With optB88-vdW//r²SCAN+rVV10, we obtain for SiH4 adsorbed on methyl-functionalized amorphous SiO$_{2}$ (model of SiOCH) with 2.8 Si-CH$_{3}$/nm² and 1.4 OH/nm² (1.45 nm² supercell) (remark: not checked against measurements; one patch of a glass that a learned potential made; the slab may have a lower form) a molecular adsorption energy (negative if bound) of -0.42 eV.